The dilute limit of Al doping in intermetallic EuCdPb in P63mc, No. 186 was studied in r2SCAN (remark: it replaces Pb; with a chemical potential of -0.78 eV for the replaced atom), where its ΔH_sol (elemental solute reference) equals -0.31 eV. Within r2SCAN, the dilute limit of Sr doping in intermetallic CoRu in Pmma, No. 51 (remark: it replaces Ru; with a chemical potential of 0.0 eV for the replaced atom) is found to have a ΔH_sol (elemental solute reference) of 3.74 eV. The dilute limit of Bi doping in hexagonal pentatitanium trisilicide was studied in r2SCAN (remark: it replaces Si; with a chemical potential of -2.13 eV for the replaced atom), where its ΔH_sol (elemental solute reference) equals 0.13 eV. The dilute limit of Ga doping in intermetallic Y8CoIn3 in P63mc, No. 186 was studied in r2SCAN (remark: it replaces In; with a chemical potential of -1.62 eV for the replaced atom), where its ΔH_sol (elemental solute reference) equals -1.58 eV. Within r2SCAN+rVV10, a dilute Si solute in graphite (C) in P63/mmc (remark: it replaces C) is found to have a ΔH_sol (elemental solute reference) of 4.19 eV, a solution enthalpy at the solid solubility limit of 4.84 eV, a volume change of 8.1 Å³ per solute atom and a vacancy–solute binding energy at the most strongly binding neighbor site of 7.33 eV. The dilute limit of Si doping in dicalcium ruthenate in P21/c, No. 14 was studied in r2SCAN (remark: it replaces Ru; with a chemical potential of -0.4 eV for the replaced atom), where its ΔH_sol (elemental solute reference) equals -5.34 eV. A dilute Al solute in La3V2N6 in I4/mmm was studied in r2SCAN (remark: it replaces V; with a chemical potential of -2.29 eV for the replaced atom), where its ΔH_sol (elemental solute reference) equals -1.79 eV. The dilute limit of Y doping in C40 tantalum disilicide in P6222, No. 180 was studied in r2SCAN (remark: it replaces Ta; with a chemical potential of -1.38 eV for the replaced atom), where its ΔH_sol (elemental solute reference) equals 0.31 eV. Within r2SCAN, the dilute limit of P doping in δ-niobium(III) nitride (remark: it replaces N; with a chemical potential of -1.78 eV for the replaced atom) is found to have a ΔH_sol (elemental solute reference) of 1.04 eV. Within r2SCAN, the dilute limit of Ga doping in intermetallic Mn7Pd9 in I4/mmm, No. 139 (remark: it replaces Mn; with a chemical potential of -0.88 eV for the replaced atom) is found to have a ΔH_sol (elemental solute reference) of -1.50 eV. A dilute Mn solute in InBi in P4/nmm was studied in r2SCAN+rVV10 (remark: it replaces In; with a chemical potential of -0.05 eV for the replaced atom), where its ΔH_sol (elemental solute reference) equals 0.67 eV. Within r2SCAN, the dilute limit of Mn doping in titanium selenide (Ti3Se4) in C2/m, No. 12 (remark: it replaces Ti; with a chemical potential of -1.29 eV for the replaced atom) is found to have a ΔH_sol (elemental solute reference) of -0.62 eV.